Calculated properties

ordered Ga1.5Al1.5Sb1.5As0.5Bi (space group Cm, #8), 1.5 GPa
functional: DFT-LDA
remark: doubtful
me*: 0.15 m_0

Zr2HfO6 (space group P-3m1), at 10 GPa
functional: AM05
me*: 0.81 m_0

YAlO3 (space group Imma), +1.5% uniaxial strain along [001]
functional: GGA-PBEsol
me*: 0.80 m_0

CaTiO3 (calcium titanium trioxide) (space group Pm-3m, #221), fixed PbTiO3 cell
functional: GGA-PBEsol
me*: 0.56 m_0